r2SCAN meta-GGA run on La4RuRh2 (No. 12) finished: ΔEf = -0.56 eV per atom
r2SCAN meta-GGA run on MgIn4 (No. 5) finished: ΔEf = -0.03 eV per atom
r2SCAN meta-GGA run on CsCu(SO4)2 (C2/m) finished: ΔEf = -1.43 eV per atom
r2SCAN meta-GGA run on Sc6Si2AsSe3 (No. 12) finished: ΔEf = -1.49 eV per atom
r2SCAN meta-GGA run on YTiO3Br (No. 12) finished: ΔEf = -3.28 eV per atom
r2SCAN meta-GGA run on Sr3Mg2Al4 (C2/m) finished: ΔEf = -0.17 eV per atom
r2SCAN meta-GGA run on ordered KMg0.5Zn0.5F3 (No. 123) finished: ΔEf = -3.21 eV per atom
r2SCAN meta-GGA run on CoRh3Ir4 (No. 12) finished: ΔEf = -0.01 eV per atom
r2SCAN+rVV10 run on In2GeS (No. 122) finished: ΔEf = -0.33 eV per atom
r2SCAN+rVV10 run on AsS5F (P1) finished: ΔEf = -0.38 eV per atom
r2SCAN meta-GGA run on Ni4CuIn (No. 216) finished: ΔEf = 0.05 eV per atom
r2SCAN+rVV10 run on PdVSe4 (No. 8) finished: ΔEf = -0.54 eV per atom